Computed values

lanthanum interstitial in amorphous Ti35Al15N50, relaxed from the largest voids, site-averaged
functional: r2SCAN meta-GGA
remark: a learned potential made the glass
Q_B(La), relaxed site: 1.74 e
Bader volume of La at its equilibrium site: 18.7 Å^3
magnetic moment of La at rest: 0 Bohr magnetons
equilibrium distance between La and the closest atom: 2.38 Å

lanthanum interstitial in amorphous Zr41Si11N48, relaxed from the largest voids, site-averaged
functional: r2SCAN meta-GGA
remark: a learned potential made the glass
electrons lost by La at the lowest-barrier hop's transition state (Bader analysis): 1.62 e
V_Bader(La) at the lowest-barrier saddle point: 21.8 Å^3
magnetic moment of La at the saddle point of the lowest-barrier hop: 0 Bohr magnetons
La nearest-neighbor distance in the transition state of the easiest hop: 2.31 Å

Ni2Si (Pnma), La on Ni's site, the lowest of the inequivalent sites
functional: r2SCAN meta-GGA
partial charge on lanthanum from Bader analysis: 1.10 e
μ(La): 0 Bohr magnetons
defect relaxation volume: 25.8 Å^3
minimum La-Ni distance: 2.66 Å
minimum La-Si distance: 2.73 Å

TiRu (Pm-3m), vacancy-assisted La migration, substitutional on the Ti site, paired with V_Ti
functional: r2SCAN meta-GGA
Bader charge of La in the lowest-energy configuration: 0.95 e
m_La, lowest-energy state: 0 Bohr magnetons
defect relaxation volume in the ground state: 7.4 Å^3
nearest lanthanum-ruthenium separation in the lowest-energy state: 2.67 Å
nearest lanthanum-titanium separation in the lowest-energy state: 3.17 Å

NiSi2 (Fm-3m), La_{Si} center
functional: r2SCAN meta-GGA
partial charge on lanthanum from Bader analysis: 1.15 e
μ(La): 0 Bohr magnetons
defect relaxation volume: 26.0 Å^3
minimum La-Ni distance: 2.58 Å
minimum La-Si distance: 2.86 Å

substitutional La on the Ta site in amorphous Ta40W35Si25, arithmetic mean over sites
functional: r2SCAN meta-GGA
remark: a learned potential made the glass
atoms-in-molecules (AIM) charge on La: 0.77 e
La Bader volume: 18.2 Å^3
magnetic moment per La atom: 0 Bohr magnetons
d_min(La–X), X = any neighbouring atom: 2.68 Å

substitutional La on the Nb site in amorphous Ni60Nb40, arithmetic mean over sites
functional: r2SCAN meta-GGA
remark: a learned potential made the glass
atoms-in-molecules (AIM) charge on La: 0.95 e
La Bader volume: 19.0 Å^3
magnetic moment per La atom: 0 Bohr magnetons
d_min(La–X), X = any neighbouring atom: 2.68 Å